thermal ALD of ZrSi2 on Si-terminated ZrSi2(021) (axes c < a < b) from Zr(CH3O)(MeCp)2(CH3), then SiH2Cl2, doses: 10 Pa for 2 s then 100 Pa for 10 s, with 5 s purges / a mean-field microkinetic model on rev-vdW-DF2 (worse than guessing on published processes) (remark: this model missed its lab check; the model has no sink for the precursor's carbon, so any that stays limits growth; some by-products' volatility is assumed; no growth of ZrSi2, with solid C favoured; that may be false, as this functional puts deposition too far uphill) / net number of Si atoms deposited per unit area per cycle at 300 °C: 0.00 atoms/nm² / net number of Zr atoms deposited per unit area per cycle at 300 °C: 0.00 atoms/nm² / net number of Si atoms deposited per unit area per cycle at 400 °C: 0.00 atoms/nm² / net number of Zr atoms deposited per unit area per cycle at 400 °C: 0.00 atoms/nm²
wurtzite GaN in P63mc, B on Ga's site next to Li on Ga's site, charge -2, C1 symmetry, local vibrational mode: the 7th highest of 8 found about its light atoms, in a phonon gap / r²SCAN (remark: its lab check passed, but had no case like this; further local modes may be missing) / ¹¹B→¹⁰B isotope shift of the harmonic frequency for the defect's B atom: 3.2 cm⁻¹
monoclinic zirconia in #14, Ga substitutional on Zr paired with a vacant O site, charge +2, spin 1/2, on the O site with 3 Zr at a mean 2.09 Å, about C1 symmetry, nucleus: Zr with 7 O at 2.04 to 2.28 Å, 4.7 Å from the atom with the most spin / r2SCAN on HSE06 geometries / ⁹¹Zr quadrupole coupling constant CQ: -29.5 MHz / spin-up minus spin-down electron count in the atom's Voronoi cell: 0.003 electrons
germanium-I, Ti interstitial, at the measured lattice, charge +1, spin 3/2, about Td symmetry, nucleus: Ge with 4 Ge at 2.43 to 2.45 Å, 5.0 Å from the atom with the most spin, mean of 4 alike / DD-PBE0 on HSE06 geometries / spin-up minus spin-down electron count in the atom's Voronoi cell: 0.008 electrons
amorphous mixed oxide of indium, gallium and zinc in the atomic proportions 5:1:3, Zn atom (bonded to 3 O; to 4 O without the defect; 3.60 Å from the defect) at interstitial H (charge -1; as a hydroxyl; nearest metals In at 2.3 Å, Zn at 2.5 Å, In at 2.5 Å, In at 2.7 Å and Zn at 3.0 Å) / r²SCAN (remark: such values missed their lab check; a learned potential made the glass; metals trap two of the electrons, and in HSE06 such forms are almost never as stable as charge +1; includes a lasting rearrangement of the glass) / ⁶⁷Zn C_Q: 19.6 MHz / η (EFG): 0.85
gas-phase dissociation Cu(Me-amd)2⁺ → Cu(Me-amd) + Me-amd⁺ (rearranged), Me-amd: N,N'-dimethylacetamidinato / ωB97M-V//ωB97X-D3(BJ) (remark: not checked against measurements; a ground state's spin is unsure) / 0 K dissociation energy: 4.15 eV
amorphous In-Zn oxide (In:Zn = 1:5), O atom (bonded to 1 In and 3 Zn; 3.01 Å from the defect) at interstitial H (charge -1; as a hydroxyl; nearest metals Zn at 2.4 Å, Zn at 2.4 Å, Zn at 2.5 Å, Zn at 2.6 Å and Zn at 2.6 Å) / r²SCAN (remark: not checked against measurements; a learned potential made the glass; it may ionize in a larger cell; metals trap two of the electrons, and in HSE06 such forms are almost never as stable as charge +1; includes a lasting rearrangement of the glass; without the cell's charged background, about 0.2 eV higher per unit of positive charge; with the core hole its sign may differ) / initial-state O 1s core-level shift (CLS) from the mean O binding energy in the defect-free film: 0.34 eV / defect-induced initial-state shift in the O 1s binding energy of the same atom: 0.08 eV
m-hafnium oxide, N substitutional on O paired with a Sc substitutional on Hf, charge +1, spin 1/2, on the O site with 3 Hf at a mean 2.08 Å, about C1 symmetry, nucleus: O with 1 N at 1.39 Å, 2 Hf at 2.25 to 2.26 Å and 1 Sc at 2.26 Å, 1.39 Å from the atom with the most spin / r2SCAN on HSE06 geometries / e²qQ/h for ¹⁷O: -11.8 MHz / spin-up minus spin-down electron count in the atom's Voronoi cell: 0.114 electrons
silicon vacancy close to the Si(001)/HfSiO4 interface, upper Si(001)/HfSiO4 interface 1, 1.8 Å into the Si, site with 4 Si bonding partners, EF at the VBM of Si, against Si / HSE06 (remark: one site in one model; a nearby site is lower; a lower state of another sort isn't counted; the defect moves or rebonds away from this site; not checked against measurements) / defect formation energy E_f for q = +2: 2.26 eV
Si3Ge (P-4m2) with Mn on 6.25% of the Ge sites (7.5×10²⁰ cm⁻³), ordered alloy, periodic array of neutral dopants, at the undoped r2SCAN lattice, no spin-orbit coupling / r²SCAN (remark: not checked against measurements) / CBM energy of the doped crystal relative to the pristine CBM, after alignment at the host cores: 0.051 eV / conduction-band-edge spectral weight after doping: 66 % / percentage contribution of manganese to the conduction band minimum (CBM): 14 % / Ec(minority spin) − Ec(majority spin): -0.148 eV
amorphous SiO2 with 4.1 OH/nm², reaction O-H* + O-Mn(C5H5)* → (O)2Mn* + CpH (later ligand exchange; following O-H* + MnCp2 → O-Mn(C5H5)* + CpH; the grafted Mn is bonded to one O and one OH of the surface), in-plane supercell area 1.45 nm² / r2SCAN+rVV10 (remark: not checked against measurements; one patch of a glass that a learned potential made) / reaction energy including product desorption: 1.29 eV / ΔEr to the adsorbed product state, prior to desorption: 0.04 eV / product desorption energy: 1.25 eV
amorphous In-Ga-Zn oxide (In:Ga:Zn = 1:4:1), Ga atom (with a share of the trapped electrons; neighbours O at 1.86, 1.86 and 1.95 Å; nearest metal In at 2.59 Å; 3.9 Å from the defect) at interstitial H (charge -1; as a hydroxyl; nearest metals Ga at 2.5 Å, Zn at 2.5 Å, Ga at 2.5 Å, Ga at 2.5 Å and Ga at 2.7 Å) / r²SCAN (remark: a learned potential made the glass; metals trap two of the electrons, and in HSE06 such forms are almost never as stable as charge +1; includes a lasting rearrangement of the glass) / increase in s-electron count within the atomic sphere relative to the same atom without the defect: 0.10
As vacancy near the pseudomorphic Al0.25Ga0.75As/GaAs(001) interface, 2.1 Å from interface 1 on the Al0.25Ga0.75As side, at a site with 1 Al and 3 Ga nearest neighbours / HSE06 (remark: one site in one model; this method missed its lab check) / effective correlation energy U for defect charge q = +2: -0.33 eV / effective correlation energy U for defect charge q = +1: 0.97 eV
amidinate-anion loss channel Pt(OH)(Me-amd) + e⁻ → Pt(OH) + Me-amd⁻ for the isolated molecule, Me-amd: N,N'-dimethylacetamidinato / PBE0-D3(BJ)//ωB97X-D3(BJ) (remark: not checked against measurements) / thermodynamic threshold energy at 0 K: 2.27 eV
bare cubic TaN(100), distorted, F atom (bonded to Ta of the surface) of reacted CF (split into C (on N and Ta) and F (on Ta)), coverage 0.65 per nm² / PBEsol ΔSCF on r2SCAN+rVV10 geometries (remark: its lab check passed, but had no case like this; the thin slab distorts; the surface is metastable, as it has a lower form; the slab is probably too thin, so it may be 0.4 eV off; other products may be lower) / F 1s core-level binding energy relative to EF (calibrated against one experimental peak): 684.26 eV
N2H4* → NH2NH* + H* on Rh(211) precovered with 2.8 CH2CHCH2/nm², slab cell with a surface area of 1.07 nm² / harmonic transition-state theory on rev-vdW-DF2 (remark: this method missed its lab check on clean surfaces' barriers; the layer rearranges into a higher form than its reference, and a lower one may exist) / log10 of the backward rate constant in site⁻¹ s⁻¹ at 300 °C and unit coverages: 5.5
beta-Ga2O3 in C2/m, Mg on Ga's site next to N on O's site, charge +3, spin 1/2, on the O site with 3 Ga at a mean 1.91 Å and the Ga site with 6 O at a mean 2.00 Å, about C1 symmetry, nucleus: Ga with 3 O at 1.78 to 1.81 Å and 1 N at 2.17 Å, 2.17 Å from the atom with the most spin / DD-PBE0 on HSE06 geometries (remark: the isotropic part lacks core polarization) / Fermi contact term for ⁶⁹Ga: -29.7 MHz / ⁶⁹Ga anisotropic hyperfine parameter b (A∥ = a + 2b): 3.48 MHz
an O vacancy near the interface of amorphous SiO2 on β-Ga2O3(-201), 5.1 Å into the amorphous SiO2 from interface 1, total charge +1, reaction: Si-H-Si → Si-Si + H on a nearby anion / HSE06 + transition-state theory with a kT/h prefactor (remark: one path at one site in one model; not checked against measurements) / log10 of the forward rate constant (s⁻¹) from the ZPE-corrected barrier at 125 °C: -16.2 / log10 of the forward rate constant (s⁻¹) from the ZPE-corrected barrier at 400 °C: -4.1
reaction Al(N(CH3)2)2(Me-amd)* → Al(N(CH3)2)2* + Me-amd* on Al-terminated Ni2Al3(10-11), Me-amd: N,N'-dimethylacetamidinate / RPBE//rev-vdW-DF2 (remark: the barrier may be far too high, as the path may not begin at the reactant's lowest pose; no saddle, as the path falls straight to the products) / proposed-path barrier height above the adsorbed initial state: 0.03 eV / maximum energy along the proposed reaction path, relative to the gas-phase reactant: -0.74 eV
In-Ga-O in the amorphous phase (In:Ga at. ratio 1:2), O atom (bonded to 2 In and 1 Ga; 1.84 Å from the defect) at interstitial H (charge +1; as a hydroxyl; nearest metals Ga at 2.4 Å, In at 2.6 Å, In at 2.7 Å, In at 2.9 Å and Ga at 3.1 Å) / r²SCAN (remark: such values missed their lab check; a learned potential made the glass) / C_Q (e²qQ/h) of ¹⁷O: 4.83 MHz / η (EFG): 0.34
clean (110) facet of InP, etch step *PH + HCl(g) → Cl (on 1 In) + *PH-H (HCl splitting its H-Cl bond; once the site has reacted with 1 HCl), A_cell = 1.47 nm² / r2SCAN+rVV10 / transition-state shift in the cell's outward dipole moment, referenced to the surface before the step: -0.13 e Å / change in outward dipole moment per cell from the initial surface to the adsorbed products: -0.22 e Å
ruthenium in #194, interstitial-interstitial N–O complex, separated by 3.16 Å, 1 host atom adjacent to both, 6 Ru around N, 4 Ru around O, 96-site supercell / RPBE on rescaled r2SCAN geometries (remark: not checked against measurements) / E_bind (> 0 attractive, < 0 repulsive): -0.134 eV
c-boron nitride, Cr substitutional on B, charge -2, spin 5/2, about Td symmetry, nucleus: B with 4 N at 1.55 to 1.57 Å, 3.61 Å from the atom with the most spin, mean of 6 alike / r2SCAN on HSE06 geometries (remark: in a test radical the isotropic part was over 25% off the all-electron value) / isotropic hyperfine parameter a for ¹¹B: -0.01 MHz / A_dip(¹¹B) (A∥ = A_iso + 2A_dip): 0.46 MHz
gas-phase oxygen transfer Rh(C2H4)2(acac) + N2O → RhO(C2H4)2(acac) + N2, acac: acetylacetonate / r2SCAN-D4//ωB97X-D3(BJ) (remark: the same calculation in ωB97M-V missed its lab check on activation energies; spin-contaminated; a far lower saddle may exist) / enthalpy of activation at 298 K (singlet pathway, from separated reactants): 140.8 kJ mol⁻¹
W at one N site 4.3 Å deep in the TiN(100) slab, tungsten relaxes away from the ideal site / RPBE on rescaled rev-vdW-DF2 geometries (remark: the same calculation in rev-vdW-DF2 missed its lab check on pure metals) / substitutional formation energy of W on the N site relative to bulk W and NH3(g) − 3/2 H2: 10.08 eV
amorphous mixed oxide of indium, gallium and zinc in the atomic proportions 2:1:2, O atom (bonded to 2 In, 1 Ga and 1 Zn; 2.84 Å from the defect) at an O vacancy with one H 3.5 Å away (charge -1; as H on metal; the missing O was bonded to 2 In and 1 Zn; the metals nearest to the vacant site are In at 1.6 Å, Zn at 1.7 Å, Zn at 1.8 Å, In at 3.6 Å and Zn at 4.0 Å) / r²SCAN (remark: not checked against measurements; a learned potential made the glass; metals trap two of the electrons, and in HSE06 such forms are almost never as stable as charge +1; without the cell's charged background, about 0.2 eV higher per unit of positive charge; with the core hole its sign may differ) / initial-state O 1s core-level shift (CLS) from the mean O binding energy in the defect-free film: 0.45 eV / defect-induced initial-state shift in the O 1s binding energy of the same atom: 0.12 eV
wurtzite aluminum nitride in #186, Pt substitutional on Al, charge +1, spin 1, about C3v symmetry, nucleus: Al with 4 N at 1.87 to 1.91 Å, 2.99 Å from the atom with the most spin, mean of 3 alike / PBEsol on HSE06 geometries (remark: the isotropic part lacks core polarization) / a_iso(²⁷Al): -3.47 MHz / ²⁷Al dipolar hyperfine coupling b (A∥ = a_iso + 2b): 0.39 MHz
Ti(CH3)Cl2 adsorbed on Si/Ti-terminated Ti5Si3(0001) / RPBE//rev-vdW-DF2 (remark: the same calculation in rev-vdW-DF2 missed its lab check; the program warned about an electronic state) / formation energy relative to Ti(s), CH4(g), HCl(g) and H2(g): -3.60 eV
TiN/o-Hf0.5Zr0.5O2/TiN stack in short circuit ((001)-oriented Pca2_1 film, Ti-terminated (111) electrodes), t = 8 cation layers, ordered alloy, B1 TiN strain-matched to the film, abrupt monodomain model, P = 0 for cubic fluorite, 1/2 excess F per outermost cation at the top interface, P pointing from bottom to top / r2SCAN+rVV10 (remark: not checked against measurements; sensitive to spin; the reference film became distorted at an interface) / top-interface CBO shift from the stoichiometric-interface value: 0.40 eV
phosphorus on Ru sites in the RuAl(110) / N-terminated TiN(111) coincidence interface, Γ = 1/1.64 atoms/nm², 13:21 interface supercell, twisted by 11.3°, TiN lattice strained 1.7% and -1.2% / r²SCAN (remark: not checked against measurements; an idealized interface, with no sites tried inside the TiN; the host has moments that may be an artifact) / surface segregation energy from a substitutional site in bulk RuAl to the TiN fracture surface (negative if favorable): -2.12 eV
amorphous In-Ga-Zn oxide (In:Ga:Zn = 2:1:3), O atom (bonded to 2 In, 1 Ga and 2 Zn; 3.07 Å from the defect) at an O vacancy (charge +2; the missing O was bonded to 2 In and 1 Zn; nearest metals In at 2.3 Å, In at 2.5 Å, Zn at 2.8 Å, Ga at 2.9 Å and Ga at 3.0 Å) / HSE06 on r2SCAN geometries (remark: such values missed their lab check; a learned potential made the glass; the sign means little, as η is near 1) / C_Q (e²qQ/h) of ¹⁷O: 3.41 MHz
Ge on Hf's site near the interface of monoclinic HfO2(001) on amorphous SiO2, 0.5 Å into the monoclinic HfO2 from interface 2, at a site bonded to 7 O / TASK (remark: one site in one model; includes a wider rearrangement of the stack; involves a charge at which the stack's own anions bond to each other; the same calculation in HSE06 missed its lab check) / effective correlation energy U for defect charge q = +1: -0.79 eV